First-principles data

## Ag$_{2}$In$_{3}$Sn$_{3}$ (C222)
HSE06 hybrid DFT results
density of electronic states g(E) within roughly 0.4 eV on either side of the Fermi level: 0.344 states/eV per atom